First-principles data

2H-GaAs(112̄0) surface, 10.0 Å slab; GGA-PBEsol; VBM depth below vacuum: 5.11 eV [expt.: GaAs (F-43m): ionisation energy = 5.47 eV (vacuum-cleaved surface)]
Mg4Zn3HgSe2Te6 (space group Cm); GGA-PBE; conduction-band effective mass: 0.11 mₑ
trigonal GeSi₃C₃Sn(112̄0) surface (space group P3m1), 6.8 Å slab; PET-OMat-S (machine-learned potential); γ_surf: 0.93 J m-2
Li4GeSiS6 (space group Cm), (010) surface, 11.8 Å film; MACE-MPA-0 (machine-learned potential); γ_surf: 0.26 J m-2
rhombohedral ordered Ga₀.₅Al₀.₅Sb(112̄0) surface (space group R3m), 6.5 Å slab; DFT-LDA; γ_surf: 0.70 J m-2
NbMoB4 (space group Immm); GGA-PBEsol; near-Fermi-level density of states (DOS, window half-width ≈ 0.4 eV): 0.380 states/eV per atom; Drude plasma energy ħω_p averaged over directions: 6.541 eV; direction-averaged resistivity scaling figure of merit (ρ0λ): 7.513 10⁻¹⁶ Ω m²; ΔH_mix relative to NbB₂ (P6/mmm) and MoB₂ (P6/mmm): -1.833 meV per atom
NiAs-type CrSb(112̄0) surface, 8.0 Å slab; GGA-PBE; net magnetization: 1.50 Bohr magnetons per atom
ZnSnN2 (space group R3m), (11-20) surface, 6.8 Å film; DFT-LDA; CBM depth below vacuum: 5.13 eV